Calculated properties

HSE run on a regular Si-Si bond with added NH near the interface of SiO2 on Si(001), 0.2 Å into the amorphous SiO2 from interface 2 (remark: one site in one model) finished: net spin moment, q = +1 = 1 μB, Hirshfeld spin population of the most spin-polarized atom, Si, charge state +1 = 0.26 μB
HSE run on an O vacancy near the interface of nitrided SiO2 on 4H-SiC(11-20), 2.6 Å into the amorphous SiO2 from interface 1, at a site bonded to 2 Si (remark: one site in one model; a charge may be bound only by the small cell) finished: net spin moment, q = +1 = 1 μB, shortest Si-Si distance across the vacancy in charge state +1 = 3.77 Å, Hirshfeld spin population of the most spin-polarized atom, Si, charge state +1 = 0.66 μB
HSE run on interstitial O near the Al2O3/GaN(0001) interface, 5.1 Å from interface 2 into the amorphous Al2O3, N-polar (000-1) GaN/Al2O3, 2 Al + 1 O neighbours in charge state 0, 3 Al in charge state -2 (remark: one site in one model) finished: net spin moment, q = -2 = 0.00 μB, nearest-neighbor distance of the O atom, to Al, charge state -2 = 1.828 Å, partial charge of the oxygen atom from intrinsic atomic orbitals, charge state -2 = -0.89 e
RPBE-D3(0) on r2SCAN+rVV10 geometries run on one Cl atom on free-standing monolayer 1H-WS2 with two S vacancies, one in each face and as close as they can be, where it lands finished: total spin magnetic moment = 1 μB
HSE run on Ga-site W near the a-Al2O3/a-InGa3Zn2O8 interface, distance to interface 1 = 0.6 Å, in a-InGa3Zn2O8, O coordination number 4 (remark: one site in one model) finished: net spin moment, q = +2 = 1 μB, nearest-neighbor distance of the W atom, to O, charge state +2 = 1.737 Å, partial charge of the tungsten atom from intrinsic atomic orbitals, charge state +2 = 1.71 e, Hirshfeld spin population of the most spin-polarized atom, W, charge state +2 = 0.75 μB
HSE run on V_O + 2 H near the a-HfO2/a-InGaZnO4 interface, 2.0 Å deep in a-InGaZnO4, measured from interface 2 (remark: one site in one model; the passivant doesn't stay bonded at the defect) finished: net spin moment, q = +2 = 0.00 μB
HSE run on interstitial Si near the interface of HfO2/SiO2 on Si(001), 2.6 Å into the amorphous SiO2 from interface 1, the upper (001) face of Si against SiO2, bonded to 2 O at charge +2, bonded to 1 O + 2 Si at charge -2 (remark: one site in one model; the defect moves or rebonds away from this site) finished: net spin moment, q = 0 = 0.00 μB, nearest-neighbor distance of the Si atom, to O, charge state 0 = 1.631 Å, partial charge of the silicon atom from intrinsic atomic orbitals, charge state 0 = 0.90 e
HSE run on Hf-site Zn near the a-HfO2/a-InGaZn4O7 interface, distance to interface 2 = 1.1 Å, in a-HfO2, O coordination number 6 (remark: one site in one model) finished: net spin moment, q = -2 = 0.00 μB, nearest-neighbor distance of the Zn atom, to O, charge state -2 = 1.929 Å, partial charge of the zinc atom from intrinsic atomic orbitals, charge state -2 = 1.49 e
HSE run on oxygen vacancy close to the interface between amorphous Al2O3 and (-201) β-Ga2O3, distance to interface 1 = 1.1 Å, in a-Al2O3, Al coordination number 3 (remark: one site in one model) finished: net spin moment, q = +2 = 0.00 μB, shortest Al-Al distance across the vacancy in charge state +2 = 3.40 Å
HSE run on O vacancy near the interface of orthorhombic Hf0.5Zr0.5O2(100) on amorphous Al2O3, o-Hf0.5Zr0.5O2, 2.1 Å from interface 1, 2×Hf + 1×Zr coordination (remark: one site in one model) finished: net spin moment, q = +1 = 1 μB, d_min(Zr-Hf) across the vacancy, q = +1 = 3.68 Å, Hirshfeld spin population of the most spin-polarized atom, Zr, charge state +1 = 0.32 μB
HSE run on Si_2Ge≡Ge• dangling bond with added O, near the SiO2/relaxed Si0.5Ge0.5(001) interface, d_int = 0.9 Å (in Si0.5Ge0.5, from interface #1) (remark: one site in one model; the passivant also bonds to other atoms; its rebonding leaves an atom further out short of a bond) finished: net spin moment, q = 0 = 1 μB, nearest-neighbor distance of the O atom, to Si, charge state 0 = 1.626 Å, partial charge of the oxygen atom from intrinsic atomic orbitals, charge state 0 = -0.85 e, Hirshfeld spin population of the most spin-polarized atom, Ge, charge state 0 = 0.54 μB
HSE run on O-site N near the a-HfO2/a-InGa3Zn2O8 interface, layer: amorphous InGa3Zn2O8, distance from interface 1: 2.3 Å, bonded atoms: 2 Ga + 1 In (remark: one site in one model) finished: net spin moment, q = 0 = 1 μB, nearest-neighbor distance of the N atom, to Ga, charge state 0 = 1.872 Å, partial charge of the nitrogen atom from intrinsic atomic orbitals, charge state 0 = -0.81 e, Hirshfeld spin population of the most spin-polarized atom, N, charge state 0 = 0.77 μB